CaMg2Bi2 in P-3m1, -0.5% [1-100] uniaxial strain / r2SCAN / E_strained − E_unstrained 0.157 meV/atom / uniaxial tensile stress (negative in compression) -0.326 GPa
WMo2Si6 in C222, -0.8% [010] uniaxial strain / PBEsol / E_strained − E_unstrained 1.148 meV/atom / uniaxial tensile stress (negative in compression) -3.356 GPa
PbNi3SnS2 in R-3m, -1.2% biaxial strain in the (0001) plane / SevenNet-l3i5 (machine-learned potential) / E_strained − E_unstrained 0.999 meV/atom / mean in-plane stress (negative in compression) -0.753 GPa
γ-GaSe in R3m, +1% biaxial strain in the (0001) plane / LDA / E_strained − E_unstrained 1.683 meV/atom / mean in-plane stress (negative in compression) 1.153 GPa
Nb2O5 in Pbam, (001) biaxial strain, ε∥ = +1.5%, ε⊥ = 0 / PBE / E_strained − E_unstrained 1.958 meV/atom / mean in-plane stress (negative in compression) 1.227 GPa
SnF2 in P41212, (110) in-plane biaxial strain of +1% / r2SCAN (remark: doubtful: it includes the strain energy of another functional's geometry) / E_strained − E_unstrained 2.105 meV/atom
AlGa3P4 in P-43m, +1.5% biaxial strain in the (001) plane / PBE+D3(BJ) / E_strained − E_unstrained 3.655 meV/atom / mean in-plane stress (negative in compression) 1.907 GPa
zinc-blende ZnSe in F-43m, +2% biaxial strain in the (001) plane, other dimensions held / PBEsol / E_strained − E_unstrained 7.052 meV/atom / mean in-plane stress (negative in compression) 2.598 GPa